According to HSE06 ΔSCF on r2SCAN+rVV10 geometries, a surface Zr atom (bonded to 6 O, and to O of the adsorbate; 1.6 Å below the adsorbate-free surface's top heavy atom) beside intact adsorbed MeCHO on hydroxylated monoclinic ZrO2(-111), with 4.5 bridging OH per nm² (coverage 0.75 per nm²) (remark: its lab check passed, but had no case like this; a bond of the surface opens; less sure for a transition metal in a compound) has a core-level Zr 3d5/2 binding-energy shift (relative to the substrate's own line) of -0.04 eV.